compound & case & method & remark & Zn 2p3/2 core ionization energy (relative to the vacuum level of the surface with no adsorbate, calibrated using one experimental peak) [eV] \\
\hline
wurtzite ZnO(101̄0) fluorinated to 11.9 F/nm² & surface Zn atom (bonded to 2 O and F, and to F of the adsorbate; 2.6 Å below the adsorbate-free surface's top heavy atom) beside reacted MoF6 (split into F5MoO (with O from the slab, on Zn) and F (on Zn)), coverage 0.75 per nm² & HSE06 ΔSCF on r²SCAN+rVV10 geometries & its lab check passed, but had no case like this; the surface is metastable, as it has a lower form; its calibration, in a metal, may not carry over; other products may be lower & 1028.79 \\